amorphous-phase Si₄O₅N₂, reaction Si-N + H2 → Si-H + H-N of one molecule with one Si-N bond, a single 1.74 Å bond taken as typical, Si under attack has 2 Si–O and 2 Si–N bonds, leaving N bridges 3 Si with angles of 115° and 126° to the attacked bond by r2SCAN+rVV10 (remark: this method missed its lab check on reaction energies; a learned potential made the glass) → Gibbs free energy of reaction at 25 °C with each gas at 1 bar 1.45 eV, Gibbs free energy of reaction at 400 °C with each gas at 1 bar 1.94 eV, Gibbs free energy of reaction at 900 °C with each gas at 1 bar 2.60 eV
amorphous-phase InGaZnO₄, reaction Ga-O + HBr → Ga-Br + H-O of one molecule with one Ga-O bond, local geometry of one site picked for a low-energy final state: 1.91 Å bond from the attacked Ga (5 O ligands) to the leaving O (bound to 3 Ga, angles to the bond 125° and 131°) by r2SCAN+rVV10 (remark: this method missed its lab check on reaction energies; a learned potential made the glass; other bonds change too; the search is unsure in glasses with a metal; the molecule falls apart with no barrier; includes a lasting rearrangement of the glass) → Gibbs free energy of reaction at 25 °C with each gas at 1 bar -0.38 eV, Gibbs free energy of reaction at 400 °C with each gas at 1 bar 0.19 eV, Gibbs free energy of reaction at 900 °C with each gas at 1 bar 0.94 eV
amorphous SiBCN with 8% H (modelled as Si28B24N54C8H10), reaction B-C + HBr → B-Br + H-C of one molecule with one B-C bond, at one 1.61 Å bond picked for a low transition state and for a low product, with the attacked B bonded to 2 N and 1 C, and the leaving C to 4 B at angles of 109°, 111° and 118° to the bond by r2SCAN+rVV10 (remark: this method missed its lab check on reaction energies; the glass is a bond-switching model; this glass's gap and easiest reactions may be those of defects) → Gibbs free energy of reaction at 25 °C with each gas at 1 bar -0.78 eV, Gibbs free energy of reaction at 400 °C with each gas at 1 bar -0.17 eV, Gibbs free energy of reaction at 900 °C with each gas at 1 bar 0.63 eV
hydrogenated amorphous silicon, with 10% H (modelled as H12Si108), reaction Si-H + HCl → Si-Cl + H2 of one molecule with one Si-H bond, at one 1.49 Å bond picked for a low transition state, with the attacked Si bonded to H at 1.49, Si at 2.40, Si at 2.44 and Si at 2.47 Å, and the leaving H to 1 Si by r2SCAN+rVV10 (remark: this method missed its lab check on reaction energies; a learned potential made the glass; some cells of the glass have a lower form) → ΔG of reaction with the byproduct outgassed at 25 °C, 1 bar per gas -0.59 eV, ΔG of reaction with the byproduct outgassed at 400 °C, 1 bar per gas -0.51 eV, ΔG of reaction with the byproduct outgassed at 900 °C, 1 bar per gas -0.43 eV